Crystal, Space group, Case, Theory, Remark, Result, observed
ZrW2N4, Cc, -, r2SCAN meta-GGA, -, volume per atom 11.5 A^3/atom, -
Na2SnSbI, R3m, -, HSE06+D3, -, calculated band gap 1.38 eV, -
PtO2, R-3m, -, "r2SCAN+D4 with the gap of HSE06, with independent particles", -, film extinction coefficient at 248 nm 1.23; n_film(248 nm) 2.82, -
Cs4ZnGa2SnTe8, P2, -, HSE06 hybrid DFT, -, calculated band gap 1.99 eV, -
AgCuO2, P2/m, -, Boltzmann equation in r2SCAN+U, -, "relative contribution of phonon coherences to the lattice thermal conductivity at 300 K (BTE, r2SCAN+U) 3.38 %; mean relative phonon linewidth at 300 K (BTE, r2SCAN+U) 3.46 %", -
CsBaBi2O6, Fm-3m, -, r2SCAN+rVV10, -, compression modulus 124 GPa, -
Mn3Si, I4/mmm, -, r2SCAN meta-GGA, -, shear modulus G 101 GPa; E-modulus 247 GPa, -
BaMg7Al4Te14, Cm, -, r2SCANh, -, formation energy from the elements -0.98 eV per atom, -
Sc2TaB6, P6/mmm, (10-12) surface, r2SCAN meta-GGA, -, E_surf 3.15 J/m2, -
HfTaGeAs3, Pmm2, -, DFT (PBEsol), -, formation energy from the elements -0.58 eV per atom, -
CdIn2SnN4, Pmn21, -, r2SCAN+rVV10, -, net magnetic moment μ 0.00 μB per atom, -
CaSnSe2, R-3m, -, HSE06 hybrid DFT, -, calculated lowest direct bandgap 1.44 eV, -
Be6GeO8, I-42m, -, HSE06 hybrid DFT, -, calculated lowest direct bandgap 6.88 eV, -
GeSe, Cmc2_1, -, "HSE06, on the structure from r2SCAN+D4, of the electrons alone, at long wavelengths", -, Δn (HSE06) 0.922; n_HSE06 4.595, GeSe (Pnma): refractive index 4.25 (at 589 nm)
TmGa2Te3, Immm, -, r2SCAN meta-GGA, 4f moments left out, net magnetic moment μ 0.00 μB per atom, -
Al2GeSe, I-42d, -, "HSE06 with spin-orbit coupling where it matters, at 300 K", -, "m*_DOS,h (HSE06) 2.10 mₑ", -
InGa2N3, Cc, "gap: own, wavelength: 1550, thickness: 500", r2SCAN meta-GGA, -, calculated blueshift of the optical absorption onset from the electronic band gap 0.03 eV; calculated Kane energy parameter of the lowest vertical band-to-band transition 6.28 eV; refractive index at 1550 nm 2.41; birefringence (λ = 1550 nm) 0.017, -
NaSbSe2, Fd-3m, carriers: both, "HSE06 with spin-orbit coupling where it matters, averaged at 300 K, over all directions", -, HSE06 mean hole effective mass m_h* 1.22 mₑ, -
(2-1-16) ScCr(BO3)2 surface, R-3, -, r2SCAN+U, -, E_surf 1.35 J/m2, -
Ti3BeB4C, P-6m2, -, r2SCAN meta-GGA, -, electron-phonon resistivity at 300 K 10.4 uOhm cm, -
HfTaN3, R-3, -, HSE06+D3, -, calculated band gap 2.82 eV, -
TiNb5, P-3m1, (11-20) surface, r2SCAN+rVV10, -, E_surf 2.43 J/m2, -
Cu4Co3AlO8, R-3m, -, "r2SCAN+U with the gap of HSE06, with independent particles", -, film extinction coefficient at 248 nm 1.71; n_film(248 nm) 2.77, -
wurtzite CdSe, P6_3mc, wavelength: 248, HSE06 hybrid DFT, -, real part of the complex refractive index at 248 nm from HSE06 bands 2.73; Δn at 248 nm (HSE06 bands) 0.301, -
Cu2Te, P-3m1, -, r2SCAN+rVV10, -, net magnetic moment μ 0.00 μB per atom, -
(0001) gamma-Be2(BO3)F surface, -, -, r2SCAN meta-GGA, -, valence band maximum below the vacuum level 9.02 eV, -
ordered Mg0.5Cd0.5SiAs2, I-4, -, HSE06 hybrid DFT, -, calculated lowest direct bandgap 1.90 eV, -
Mg2NbO2F3, P2/m, -, r2SCAN meta-GGA, -, volume per atom 11.0 A^3/atom, -
ordered Mg0.8Cd0.2Zn3Cu3Ag, R-3m, -, "r2SCAN, for the best-conducting or the mean polarisation", -, ħω_p of the lowest plasmon (most conductive polarisation or polarisation average) 11.62 eV, -
(100) Zn3AlPS3 surface, Amm2, -, r2SCAN meta-GGA, -, E_surf 0.79 J/m2, -
CaCuPt2O6, Cmmm, -, r2SCAN+U, -, volume per atom 11.6 A^3/atom, -
tetragonal SrTiO3, -, -, "Meep, on r2SCAN with the gap of HSE06", -, zone efficiency of a planar lens at 532 nm 48 %, -